First-principles data

Calculations on the reaction MoI4* + SiI3* → MoI3* + SiI4* on Mo/Si-terminated tetragonal MoSi2(110) with RPBE//rev-vdW-DF2 (remark: close to its periodic image, so may depend on the cell's size; no saddle was found on the path) yield a ΔE<sub>max</sub> of the proposed path vs. separately adsorbed reactants of 1.23 eV.